DFT results

r2SCAN+rVV10 gives the reaction Na-O + HF → Na-F + H-O of one molecule with one Na-O bond in amorphous Na2Si2O5 (at one 2.39 Å bond picked as typical, with the attacked Na bonded to 4 O, and the leaving O to 1 Si and 5 Na at angles of 80°, 81°, 105°, 117° and 155° to the bond, in the product) (remark: a learned potential made the glass; other bonds change too; the molecule falls apart with no barrier) a Bader charge on the attacked Na atom of 0.89 e, a Bader charge on the leaving O atom of -1.55 e, a Bader effective charge of the F atom originating from the molecule of -0.84 e and a Bader charge q(H) of the transferred atom of 0.69 e.